{"formula": "free-standing Hf₀.₅Zr₀.₅O₂ slab (parent phase: polar orthorhombic Pca21, orientation: (001), cation layers: 6)", "case": "polar c axis, layer-by-layer Hf/Zr ordering, coverage of 3 H₂O on each face with 1 H⁺ relocated from the positive to the negative face, both per 26 Å²", "xc": "r²SCAN on r²SCAN+rVV10 geometries", "remark": "not checked against measurements; rough, as the bare film leaves this phase", "reaction energy per cell of the bare film taking up H₂O (negative when exothermic) [eV]": -7.120}
{"formula": "a free-standing (011) film of 8 cation layers cut from polar orthorhombic (Pca21) HfO2", "case": "polar axis c, with 1 × (O replaced by N on the positive face and O replaced by F on the negative face) per 37 Å² cell", "xc": "HSE06 on r²SCAN+rVV10 geometries", "remark": "not checked against measurements; rough, as the bare film leaves this phase", "energy change from the bare film (per pair of charges put on the faces, taking up HF and NH3 and giving off H2O, negative if favorable) [eV]": 1.793}
{"formula": "free-standing ZrO₂ slab (parent phase: polar orthorhombic Pca21, orientation: (011), cation layers: 6)", "case": "c-axis polarization, per 38 Å² cell: 1 extra F⁻ on the positive side, 1 F in place of O on the negative side", "xc": "r²SCAN on r²SCAN+rVV10 geometries", "remark": "not checked against measurements; rough, as the bare film leaves this phase", "ΔE_rxn per surface charge pair for bare slab + HF → modified slab + H₂O [eV]": -1.671}